Within HSE06 on r2SCAN geometries, an O atom (bonded to 2 Ga and 2 Zn; 3.69 Å from the defect) at an O vacancy with one H 3.3 Å away (charge -1; as H on metal; the missing O was bonded to 2 Ga and 1 Zn; the metals nearest to the vacant site are In at 1.5 Å, Ga at 1.8 Å, Zn at 2.1 Å, In at 3.2 Å and Ga at 3.3 Å) in a-InGaZnO (In:Ga:Zn = 1:2:1) (remark: such values missed their lab check; a learned potential made the glass; metals trap two of the electrons, and in HSE06 such forms are almost never as stable as charge +1; the sign means little, as η is near 1) is found to have a ¹⁷O quadrupole coupling C_Q (eQV_zz/h) of -2.15 MHz. Within r²SCAN, an O atom (bonded to 1 In and 2 Ga; 3.61 Å from the defect) at interstitial H (charge +1; as a hydroxyl; nearest metals Ga at 2.4 Å, Ga at 2.5 Å, Ga at 2.5 Å, Ga at 2.6 Å and In at 3.2 Å) in amorphous In-Ga oxide (In:Ga = 1:1) (remark: such values missed their lab check; a learned potential made the glass; the sign means little, as η is near 1) is found to have a ¹⁷O quadrupole coupling C_Q (eQV_zz/h) of 5.19 MHz and a quadrupolar asymmetry of 0.94. Within r2SCAN on r2SCAN+rVV10 geometries, a C atom (in C5HF6O2; bonded to O and 2 C; one of 2 alike) of reacted hexafluoroacetylacetone (enol) (split into C5HF6O2 (on Hf) and H (on O)) on hydroxylated (001) surface of monoclinic HfO2 with 7.6 bridging OH groups per nm² (adsorbed at an areal density of 0.95/nm²) (remark: other products may be lower) is found to have a net Bader charge of the carbon atom in the ground state of 0.95 e and a spread of initial-state C 1s binding-energy shifts over like sites (maximum minus minimum) of 0.12 eV. A N-on-O antisite defect adjacent to a C dopant on a N site in Si2N2O (disilicon dinitride oxide) (Cmc2_1, orthorhombic) (charge +1, spin 1/2, about C1 symmetry, nucleus: Si with 4 N at 1.69 to 1.87 Å, 1.87 Å from the atom with the most spin) was studied in HSE (remark: the isotropic part lacks core polarization), where its ²⁹Si isotropic hyperfine coupling constant equals 14.7 MHz and its silicon-29 dipolar hyperfine coupling constant (A∥ − A_iso)/2 equals -0.65 MHz.